{"compound": "free-standing (-111) slab of monoclinic (P21/c) Hf0.5Zr0.5O2 with 5 cation layers", "system": "Hf and Zr in alternate planes, bare", "method": "r²SCAN+rVV10", "remark": "not checked against measurements; the k-mesh can miss a band edge", "ionisation potential averaged over the two faces [eV]": 6.83, "E_vac − E_CBM averaged over both faces [eV]": 2.85, "computed band gap E_g (counting any surface states) [eV]": 3.98}
{"compound": "free-standing ZrO2 slab (parent phase: polar orthorhombic Pca21, orientation: (111), cation layers: 3)", "system": "polar axis c, with 4 × (O replaced by 2 F) on each face per 46 Å² cell", "method": "one-shot HSE06 on r²SCAN+rVV10 orbitals and geometries", "remark": "not checked against measurements; it may have no barrier to the lower form; only metastable; the k-mesh can miss a band edge", "ionization potential E_vac − E_VBM at the positively polarized surface [eV]": 10.21, "IP on the negative side of the polarization [eV]": 10.73, "depth of the conduction band minimum below the vacuum level of the positive polar face [eV]": 4.25, "χ (P⁻ surface) [eV]": 4.77, "computed band gap E_g (counting any surface states) [eV]": 5.96}
{"compound": "free-standing HfO2 slab (parent phase: polar orthorhombic Pca21, orientation: (011), cation layers: 8)", "system": "polar axis c, with 2 × (OH⁻ added on the positive face and H⁺ added on the negative face) per 37 Å² cell", "method": "one-shot HSE06 on r²SCAN+rVV10 orbitals and geometries", "remark": "not checked against measurements; it may have no barrier to the lower form; sensitive to the arrangement of H; only metastable; the k-mesh can miss a band edge", "ionization potential E_vac − E_VBM at the positively polarized surface [eV]": 6.82, "IP on the negative side of the polarization [eV]": 6.12, "depth of the conduction band minimum below the vacuum level of the positive polar face [eV]": 1.80, "χ (P⁻ surface) [eV]": 1.09, "computed band gap E_g (counting any surface states) [eV]": 5.03}